Within r2SCAN+rVV10, a slab model of the orthorhombic Pca21 ZrO₂ (100) surface (free-standing, 8 cation layers) (polar axis along c, 2 H₂O adsorbed on each surface per 26 Å² cell) (remark: not checked against measurements) is found to have a layer-averaged cation Bader charge (cation layer 1 from the surface, mean of top and bottom) of 2.67 e, a layer-averaged cation Bader charge (cation layer 2 from the surface, mean of top and bottom) of 2.68 e, a layer-averaged cation Bader charge (cation layer 3 from the surface, mean of top and bottom) of 2.68 e and a layer-averaged cation Bader charge (cation layer 4 from the surface, mean of top and bottom) of 2.68 e.
A Zn atom (bonded to 5 O; 3.56 Å from the defect) at an O vacancy (charge 0; the missing O was bonded to 2 In, 1 Ga and 1 Zn; nearest metals Ga at 1.5 Å, In at 1.9 Å, Zn at 2.0 Å, In at 2.6 Å and Ga at 3.0 Å) in amorphous multicomponent oxide with In, Ga and Zn cations in a mole ratio of 3:1:2 was studied in DFT-r2SCAN (remark: such values missed their lab check; a learned potential made the glass; the sign means little, as η is near 1), where its electric quadrupole interaction constant C_Q(⁶⁷Zn) equals 12.8 MHz and its quadrupolar asymmetry equals 0.94.